First-principles data

1. CGe3 in No. 156: GFN1-xTB (tight binding) lowest q = 0 optical phonon frequency ν_opt (minus sign if imaginary) 42.44 cm⁻¹
2. Cl6CsRbZr in No. 216: PET-OMAD-S (machine-learned potential) lowest q = 0 optical phonon frequency ν_opt (minus sign if imaginary) 28.38 cm⁻¹
3. GeO8Si2Sn in No. 71, +4.5% [001]/[100] shear strain: HSE06 calculated bandgap 4.39 eV
4. 4H-zinc sulphide in No. 186: HSE06 calculated bandgap 3.51 eV [observed: band gap = 3.85 eV (4H)]